Crystal	Symmetry	System	Functional	Remark	Surface energy [J/m2]
intermetallic MnCo5Ga6	Immm	(0 0 1) surface plane, 18.0 Å film	DFT (PBEsol)	-	1.63
intermetallic Nb2Pt3	Immm	(0 0 1) surface plane, 14.2 Å film	hybrid DFT (HSE06)	doubtful: it includes the strain energy of another functional's geometry	2.78
intermetallic ScRuPtSn	I-4m2	(1 0 0) surface plane, 10.7 Å film	DFT (r2SCAN)	-	1.68
Mo2IrNiGe2	P-4m2	(001) surface, 12.6 Å film	HSEsol	doubtful: it includes the strain energy of another functional's geometry	1.63
intermetallic HfPtPd2	Cmcm	(0 0 1) surface plane, 6.9 Å film	DFT (PBEsol)	-	1.87
ZrSi2O6	C2/c	(0 0 1) surface plane, 5.1 Å film	hybrid DFT (HSE06)	-	1.60
Pd4Ag	Immm	(001) surface, 6.9 Å film	DFT (PBEsol)	-	1.99
intermetallic Au5Cu	P4/mmm	(1 1 0) surface plane, 8.1 Å film	AM05	-	1.44
intermetallic LaPdBi2	P4/nmm	(1 0 0) surface plane, 9.3 Å film	BLYP	doubtful: it includes the strain energy of another functional's geometry	0.43
intermetallic ScPt2Zn	P4/mmm	(1 1 0) surface plane, 9.3 Å film	DFT (r2SCAN)	-	1.20
DyAgTe2 (dysprosium silver telluride)	P-421m	(0 0 1) surface plane, 4.7 Å film	DFT (PBEsol)	-	0.31
intermetallic Co4NiAl3	R3m	(11-20) surface plane, 6.5 Å film	DFT (r2SCAN)	doubtful	1.71